## tetragonal BiPd6Te2 [I4mm, tetragonal]
r²SCAN+rVV10+SOC results
energy of formation: -0.28 eV/atom

## orthorhombic FeRuCe [Imma, orthorhombic]
GGA-PBEsol results
volume: 16.1 Å³/atom

## triclinic C10H6Te2 [P-1, triclinic], -3.6% (001) biaxial strain, out-of-plane dimension fixed
HSE06+D3 results
calculated smallest direct gap: 2.771 eV
hole mass (harmonic mean over directions): 1.671 m_e

## orthorhombic RhFeSrAs2 [F222, orthorhombic], ordered, space group I-4m2
vdW-DF-cx results
calculated band gap: 0.00 eV

## tetragonal Mo6NbTi [P4/mmm, tetragonal], [110]–[001] shear strain: +1.5%
GGA-PBEsol results
density of states within about 0.2 eV of the Fermi level: 0.602 states/eV per atom
energy relative to the unstrained cell: 0.885 meV/atom
shear stress: 1.158 GPa

## monoclinic InAl5NP3As2 [Pm, monoclinic]
GFN1-xTB (tight binding) results
remark: without LO-TO splitting
top optical phonon: 449 cm-1

## trigonal Al3Cu10Ni [P3m1, trigonal]
PET-OMat-S (machine-learned potential) results
energy of formation: -0.03 eV/atom

## tetragonal Cu2GdP2 [I4/mmm, tetragonal]
SevenNet-l3i5 (machine-learned potential) results
remark: without LO-TO splitting
top optical phonon: 338 cm-1

## cubic AgZrF6 [Fm-3m, cubic]
LDA results
remark: doubtful: it includes the strain energy of another functional's geometry
energy of formation: -2.85 eV/atom

## calcite-type FeBO3 [R-3c, rhombohedral], -1% axial strain in the [0001] direction
r²SCAN results
mean transverse strain: 0.208 %

## tetragonal SnMn8 [I4/mmm, tetragonal], +2% axial strain in the [001] direction
r²SCAN results
density of states within about 0.2 eV of the Fermi level: 1.029 states/eV per atom
energy relative to the unstrained cell: 2.913 meV/atom
uniaxial stress, positive in tension: 4.005 GPa

## hexagonal Sn2Al3MnY3 [P-62m, hexagonal]
r²SCAN results
density of states within about 0.2 eV of the Fermi level: 0.498 states/eV per atom
spin polarisation near the Fermi level: -11.98 %
largest spin moment on one atom: 3.319 μB

## Hf3Zr2WN6 [P3m1]
PET-OMAD-S (machine-learned potential) results
remark: without LO-TO splitting
top optical phonon: 623 cm-1

## orthorhombic Cu3Pt2Co [Pmmm, orthorhombic], (001)-plane biaxial strain: +1%
GGA-PBEsol results
longest distance from Cu to its first shell of neighbours: 2.703 Å
strain normal to the (001) plane: -0.824 %

## La3PbN2 [I4/mmm]
HSE06 results
density of states within about 0.2 eV of the Fermi level: 0.347 states/eV per atom

## orthorhombic GaZr3N [Cmcm, orthorhombic], -1% axial strain in the [001] direction
r²SCAN results
volume: 17.1 Å³/atom

## Sr3Al2Cd4 [C2/m]
PET-OMat-S (machine-learned potential) results
shear modulus (Hill average): 16.96 GPa
Young's modulus (Hill average): 43.14 GPa
Poisson's ratio (Hill average): 0.272
longitudinal speed of sound in a polycrystal: 3.333 km/s
transverse speed of sound in a polycrystal: 1.866 km/s
elastic Debye temperature: 201.2 K

## trigonal In2Au2Sb [P3m1, trigonal], under an applied pressure of 1 GPa
WC results
density of states within about 0.2 eV of the Fermi level: 0.401 states/eV per atom

## Na3MoO4 [I-42m], on the lattice of Na3CrO4
HSE06 results
net moment: 0.12 μB/atom

## monoclinic PtTi4S10 [C2/m, monoclinic]
rev-vdW-DF2 results
energy of formation: -1.25 eV/atom

## Ba2YAuO6 [P4/mmm], P4/mmm order with 33% unlike pairs
HISS results
calculated band gap: 0.00 eV

## MnGaAl [P42/mmc]
r²SCAN results
density of states within about 0.2 eV of the Fermi level: 0.407 states/eV per atom
spin polarisation near the Fermi level: -13.74 %
shear modulus (Hill average): 64.78 GPa
Young's modulus (Hill average): 158.4 GPa
elastic constant C11: 219.3 GPa
elastic constant C12: -10.30 GPa

## monoclinic GaLuCl6 [C2, monoclinic]
r²SCAN+D3(BJ) results
volume: 25.5 Å³/atom

## orthorhombic Al6VTa [Amm2, orthorhombic]
r²SCAN results
density of states within about 0.4 eV of the Fermi level: 0.197 states/eV per atom
energy relative to the P4/mmm order: 1.792 meV/atom

## C13H6F4O4Se [P212121]
HSE06+D3(BJ) results
remark: without LO-TO splitting
top optical phonon: 3271 cm-1

## hexagonal CuCr3 [P63/mmc, hexagonal]
MS1 results
density of states within about 0.2 eV of the Fermi level: 0.816 states/eV per atom

## monoclinic Sn4S2OSe3Te2 [Pm, monoclinic]
LDA results
density of states within about 0.4 eV of the Fermi level: 0.252 states/eV per atom

## LaAlF6 [Fm-3m], +1% uniaxial strain along [110]
CHGNet 0.3.0 (machine-learned potential) results
energy relative to the unstrained cell: 0.072 meV/atom
uniaxial stress, positive in tension: 0.152 GPa

## CsClF6 [R-3m]
GGA-PBEsol results
bulk modulus: 10 GPa

## cubic VSr2GeO6 [Fm-3m, cubic]
r²SCAN results
density of states within about 0.2 eV of the Fermi level: 0.440 states/eV per atom
spin polarisation near the Fermi level: 100 %
largest spin moment on one atom: 1.054 μB

## monoclinic InIrCa2O6 [C2/m, monoclinic], constrained to the Sr2IrInO6 lattice
r²SCAN results
net moment: 0.20 μB/atom

## AgNCO [R3m]
HSE06 results
volume: 16.1 Å³/atom